{"compound": "Gd₃In₅O₁₂", "space_group": "Ia3̄d, No. 230", "method": "hybrid DFT (HSE06)", "computed least direct gap [eV]": 3.40}
{"compound": "La₃Ni₂B₂N₃", "space_group": "I4/mmm, No. 139", "observed": "density = 6.942 g/cm³ (tetragonal, calculated from X-ray cell)", "method": "DFT (r2SCAN)", "density [g/cm³]": 7.06, "energy above competing phases [meV/atom]": 12, "cohesive energy [eV/atom]": 5.92, "states at Fermi level [per eV per atom]": 0.35}